Calculated properties

the Co(CH2CHCH2) adsorbate on the silicon-terminated (111) face of CoSi2 already covered by 16.1 additional silicon atoms per square nanometer (in-plane cell area 1.12 nm²) was studied in rev-vdW-DF2, where its nearest-neighbour Co_ads–Si_surf distance equals 2.17 Å, its longest Co-C bond length in the adsorbate equals 2.10 Å, its C-H bond length of the adsorbed species equals 1.09 Å and its d_C–C of the adsorbed species equals 1.42 Å.
Co(CO) adsorbed on the SiCl-precovered (8.5 nm⁻²), Co/Si-terminated CoSi(100) surface (in-plane cell area 1.17 nm²) was studied in rev-vdW-DF2 (remark: the layer rearranges into a higher form than its reference, and a lower one may exist; the search may have missed a lower arrangement of the layer), where its nearest-neighbour Co_ads–Si_surf distance equals 2.24 Å, its shortest bond from adsorbate Co to surface Co equals 2.65 Å, its Co-C bond length of the adsorbed species equals 1.73 Å and its C-O bond length of the adsorbed species equals 1.16 Å.